compound, symmetry, theory, result
ordered Hf0.75Ti0.25, "P6_3/mmc, no. 194", DFT-r2SCAN, 5d orbital population per Hf atom (occupied states) 3.1; centroid of the occupied Hf 5d PDOS (EF = 0) -1.77 eV; 3d orbital population per Ti atom (occupied states) 2.8; centroid of the occupied Ti 3d PDOS (EF = 0) -1.41 eV
BiCuP2O8, "P2_1/m, no. 11", r2SCAN+U, shortest P–O distance 1.51 Å; shortest Cu–O distance 1.88 Å; shortest Bi–O distance 2.18 Å
Zn3Mg4Sb2O12, "C2/c, no. 15", DFT-r2SCAN, "bulk modulus divided by modulus of rigidity 1.98; longitudinal acoustic velocity 6.86 km/s; S-wave velocity VS 3.77 km/s; Debye velocity 4.20 km/s; Debye temperature (ΘD) 559 K; κL,min 1.6 W/m-K"
PuCeAs2, "P4/mmm, no. 123", r2SCAN+rVV10, mean atomic volume 27 Å3/atom
Pt2LaAs2, "P4/nmm, no. 129", DFT-r2SCAN, "real relative permittivity (n² − k²) at 633 nm 3.7; optical dielectric constant (imaginary part, 633 nm) 15"
ZnPd6Sb, "P4/mmm, no. 123", DFT-r2SCAN, electronic density of states N(EF) with SO coupling 0.69 per eV per atom
GaAuCa2, "P2_1/m, no. 11", DFT-r2SCAN, mean atomic volume 26 Å3/atom
Ni2La3BaO8, "Amm2, no. 38", DFT-HSE06, computed minimum direct energy gap 1.46 eV
PtSr2BaO6, "P2_1/c, no. 14", DFT-r2SCAN, resistivity–mean free path product along the worst axis 74.4 ×10⁻¹⁶ Ω m²; spin polarization P of the electric current -100 %
PtKH2Cl8, "P-1, no. 2", r2SCAN+rVV10, shortest H–Cl distance 1.31 Å; shortest Pt–Cl distance 2.30 Å; shortest K–Cl distance 3.13 Å
Ga2InN3, "Cmc2_1, no. 36", DFT-r2SCAN, principal EFG component Vzz at the In site 2.53 ×10²¹ V/m²; quadrupole asymmetry parameter for indium 0.21; magnitude of the In quadrupole coupling constant 47.2 MHz; highest In NQR frequency 7.85 MHz; principal EFG component Vzz at the Ga site 0.53 ×10²¹ V/m²; quadrupole asymmetry parameter for gallium 0.40
RhPtSrO6, "P312, no. 149", DFT-r2SCAN, 5d orbital population per Pt atom (occupied states) 7.3; Pt 5d-band center vs. VBM (occupied states) -4.58 eV; 4d orbital population per Rh atom (occupied states) 6.7; Rh 4d-band center vs. VBM (occupied states) -4.34 eV; 2p orbital population per O atom (occupied states) 4.8; O 2p-band center vs. VBM (occupied states) -3.49 eV
KPuP2O8, "C2/m, no. 12", DFT-r2SCAN, mean atomic volume 16 Å3/atom
NaLi3FeH6, R-3m, DFT-r2SCAN, in-plane (ab) hole effective mass 10 m0; hole effective mass along c 6.7 m0
Sn5Ir3Ca2, "Cmc2_1, no. 36", DFT-r2SCAN, average Bader volume per Ca atom 13.3 Å^3; average Bader volume per Ir atom 26.2 Å^3; average Bader volume per Sn atom 21.5 Å^3
MgLu2S4 thiospinel, -, DFT-r2SCAN, CBM effective mass 0.47 m0